DFT results

Compound, Space group, Case, Functional, Result
WZrC2, "P-6m2, #187", -, WC, average DOS within approximately ±0.2 eV of the Fermi level 0.646 states/eV per atom; ⟨v_F⟩ 3.117 10⁵ m/s
WHfN2(11-20) surface, "P-6m2, #187", 8.9 Å thick, GGA-PBE, average DOS within approximately ±0.2 eV of the Fermi level 0.525 states/eV per atom